{"compound": "Sc5InN6", "space_group": "P2/m", "system": "O substituting for N (site 3 of 4), 1 in 12", "method": "GGA-PBEsol", "remark": "doubtful: it includes the strain energy of another functional's geometry", "substitution energy E_sub [eV]": -2.6}
{"compound": "(010)-oriented MoW₅ surface", "space_group": "Cmmm", "system": "13.5 Å film", "method": "LDA", "E_vac − EF [eV]": 4.7}
{"compound": "LuFeNiB2C", "space_group": "I-4m2", "method": "GGA-PBE", "remark": "doubtful: it includes the strain energy of another functional's geometry", "excess enthalpy over a mechanical mixture of I4/mmm LuNi₂B₂C and I4/mmm LuFe₂B₂C [meV atom⁻¹]": 38.81}
{"compound": "(010)-oriented ordered NiSi₀.₅Ge₀.₅ surface", "space_group": "Pmc2₁", "system": "17.2 Å film", "method": "GGA-PBE", "surface energy σ [J m⁻²]": 1.9}
{"compound": "HfPtSSe₃", "space_group": "Cm", "system": "nanosheet, 4 layers", "method": "LDA", "remark": "doubtful: the gap is so narrow that the bands may be inverted", "effective mass of electrons [m₀]": 0.42}
{"compound": "(112̄0)-oriented ordered InAs₀.₇₅Sb₀.₂₅ surface", "space_group": "P3m1", "system": "11.1 Å film", "method": "GGA-PBE", "surface energy σ [J m⁻²]": 0.3}
{"compound": "(010)-oriented Sn₂GeSeTe₂ surface", "space_group": "P2₁/m", "system": "4.3 Å film", "method": "SevenNet-0 (machine-learned potential)", "surface energy σ [J m⁻²]": 0.1}
{"compound": "(100)-oriented CsAuO surface", "space_group": "Cmcm", "system": "8.7 Å film", "method": "r²SCAN", "E_vac − E_CBM [eV]": 1.6}
{"compound": "beta-NaFeO2-type MgSiN₂", "system": "C replacing N (C_N) (site 1 of 2), 1 in 16", "method": "GGA-PBEsol", "lattice constant a [angstrom]": 5.338, "cell length b [angstrom]": 6.484, "cell parameter along the c axis [angstrom]": 4.990, "average nearest-neighbor distance at the 2-coordinate dopant site [angstrom]": 1.830, "change in average atomic volume [%]": 1.285}
{"compound": "2H-MoS₂", "space_group": "P6₃/mmc", "system": "W replacing Mo (W_Mo), under +1.5% of biaxial strain in the (0001) plane, 1 in 8", "method": "r²SCAN", "remark": "doubtful: it includes the strain energy of another functional's geometry", "substitution energy E_sub [eV]": 0.2}
{"compound": "wurtzite AlN", "space_group": "P6₃mc", "system": "O replacing N (O_N), 1 in 24", "method": "LDA", "remark": "doubtful: it includes the strain energy of another functional's geometry", "substitution energy E_sub [eV]": 0.2}
{"compound": "WHfS2Te2", "space_group": "P3m1", "system": "Sb substituting for Te (next to 3 W), 1 in 8", "method": "r²SCAN", "electronic DOS in a window of about ±0.4 eV centered on the Fermi energy [states/eV per atom]": 0.460}
{"compound": "Ga3AlAs4", "space_group": "Cm", "system": "(010) surface, 10.2 Å film", "method": "SCAN", "ionisation energy [eV]": 5.4}
{"compound": "SnCuO₂", "space_group": "P4mm", "system": "nanosheet, 3 layers", "method": "PBE+D3(BJ)", "remark": "doubtful: the k-mesh, or the interpolation on it, may be too coarse", "E_vac − EF [eV]": 5.1}
{"compound": "geikielite (MgTiO3)", "space_group": "R-3", "system": "(11-20) surface, 10.2 Å film", "method": "rigid-ion Morse (force field)", "surface energy σ [J m⁻²]": 1.8}
{"compound": "La₂Au₆SnSiAl₂", "space_group": "C2/m", "method": "LDA", "remark": "doubtful: it includes the strain energy of another functional's geometry", "ΔEf [eV atom⁻¹]": -0.6}
{"compound": "BiRuO₃", "space_group": "R3c", "method": "GGA-PBE", "bulk modulus K [GPa]": 141}
{"compound": "In2Al8P5Sb4As", "space_group": "Cm", "method": "GGA-PBE", "volume [Å3/atom]": 26}
{"compound": "Ge5SiN8", "space_group": "Pm", "system": "neutral Ge vacancy (site 4 of 5), 28-atom cell, from the pure elements", "method": "LDA", "remark": "doubtful: it includes the strain energy of another functional's geometry", "defect formation enthalpy ΔHf [eV]": 9.8}
{"compound": "BiSbSeTe₂", "system": "neutral Te vacancy (V_Te) (site 4 of 4) in a sheet, 20-atom cell", "method": "r2SCAN+D3(BJ)", "calculated width of the largest electronic gap close to EF [eV]": 0.444, "calculated highest occupied to lowest unoccupied eigenvalue gap [eV]": 0.444}
{"compound": "Ag2AlF5", "space_group": "P4/mmm", "method": "HSE06@PBE", "calculated band gap Eg [eV]": 3.8}
{"compound": "B2 CsI", "system": "neutral I vacancy (V_I), 32-atom cell", "method": "GGA-PBE", "total spin moment per cell [μB]": 0.931, "maximum atom-resolved spin moment [μB]": 0.007}
{"compound": "(0001)-oriented hcp Co surface", "space_group": "P6₃/mmc", "system": "15.9 Å film", "method": "GGA-PBEsol", "electronic DOS in a window of about ±0.2 eV centered on the Fermi energy [states/eV per atom]": 0.832, "spin polarization near EF [%]": -63.67, "maximum atom-resolved spin moment [μB]": 1.799}
{"compound": "RuPd₂NiSi₈", "space_group": "Cm", "method": "GGA-PBEsol", "density ρ [g cm⁻³]": 5.597, "mean NN distance [angstrom]": 2.385, "lattice constant a [angstrom]": 13.14, "cell length b [angstrom]": 3.916, "cell parameter along the c axis [angstrom]": 6.969, "∠(a, c) of the conventional cell [degrees]": 98.76}